Calculated properties

We ran RPBE on a (001)-oriented orthorhombic La₂Pd₂Al surface [Immm] and found that its RPBE adsorption energy of N is -0.99 eV.

When a (011)-oriented orthorhombic Co₂Ir₅Ge surface [Amm2] (slab: large) is calculated with RPBE, the RPBE adsorption energy of N is -0.04 eV, the RPBE adsorption energy of O is 0.70 eV and the DFT-RPBE ΔΔE_ads(N − O) is -0.75 eV.

We ran RPBE on a (211)-oriented cubic U₄Tc₇Ge₆ surface [Im-3m] and found that its RPBE adsorption energy of N is -1.27 eV.

We ran RPBE on a (100)-oriented orthorhombic TaCoNi₂ surface [Amm2] (slab: large) and found that its RPBE adsorption energy of N is -0.91 eV, its RPBE adsorption energy of NH is -0.95 eV and its RPBE adsorption energy of N relative to that of NH is 0.04 eV.